[HSE06] antiferrodistortive SrTiO3, W_Ti defect, charge +1, spin 1/2, about C1 symmetry, nucleus: Ti with 6 O at 1.88 to 2.03 Å, 3.95 Å from the atom with the most spin (remark: hardly checked against measurements for such a metal; some of the distortion may be the host's own; the orbital term is left out, and may be large): axial ⁴⁷Ti hyperfine coupling b (A∥ = a + 2b) = 1.03 MHz
[r2SCAN on HSE06 geometries] rutile TiO2, Mo_Ti defect, charge -1, spin 3/2, about D2h symmetry, nucleus: Ti with 6 O at 1.90 to 2.01 Å, 2.95 Å from the atom with the most spin, mean of 2 alike (remark: hardly checked against measurements for such a metal; the orbital term is left out, and may be large; in a test radical the isotropic part was over 25% off the all-electron value): axial ⁴⁷Ti hyperfine coupling b (A∥ = a + 2b) = -0.20 MHz
[DD-PBE0 on HSE06 geometries] HfO2 (Pca21), Ti on Hf's site next to a vacancy of O, charge +1, spin 1/2, on the O site with 4 Hf at a mean 2.18 Å, about C1 symmetry, nucleus: Ti with 6 O at 1.91 to 2.30 Å, part of the defect and with the most spin (remark: transition-metal guests' couplings missed their lab check; the electron may be partly the host's own; the orbital term is left out, and may be large): axial ⁴⁷Ti hyperfine coupling b (A∥ = a + 2b) = 14.1 MHz
[r2SCAN on HSE06 geometries] AlN, Ti_Al defect, charge -1, spin 1, about C3v symmetry, nucleus: Ti with 4 N at 2.07 to 2.22 Å, part of the defect and with the most spin (remark: transition-metal guests' couplings missed their lab check; the orbital term is left out, and may be large; in a test radical the isotropic part was over 25% off the all-electron value): axial ⁴⁷Ti hyperfine coupling b (A∥ = a + 2b) = -4.09 MHz